First-principles data

MgO [Fm-3m], F on O's site next to F on O's site, charge +1, spin 1/2, about D2h symmetry, nucleus: Mg with 5 O at 2.04 to 2.10 Å and 1 F at 2.19 Å, 3.09 Å from the atom with the most spin, mean of 4 alike by HSE06 (remark: this charge is never the stable one; the isotropic part lacks core polarization) → ²⁵Mg principal hyperfine coupling constant of smallest magnitude -10.1 MHz, intermediate-magnitude principal value of the ²⁵Mg hyperfine tensor -10.1 MHz, magnesium-25 hyperfine interaction along the principal axis of strongest coupling -11.2 MHz
beta-Ga2O3 [C2/m], Mg–Mg complex (Mg_Ga–Mg_Ga), charge 0, spin 1, on the Ga site with 4 O at a mean 1.84 Å and the Ga site with 6 O at a mean 2.00 Å, about C1 symmetry, nucleus: Mg with 6 O at 2.01 to 2.13 Å, part of the defect, 2.08 Å from the atom with the most spin by HSE06 (remark: the isotropic part lacks core polarization) → ²⁵Mg principal hyperfine coupling constant of smallest magnitude 0.83 MHz, intermediate-magnitude principal value of the ²⁵Mg hyperfine tensor 1.20 MHz, magnesium-25 hyperfine interaction along the principal axis of strongest coupling 1.26 MHz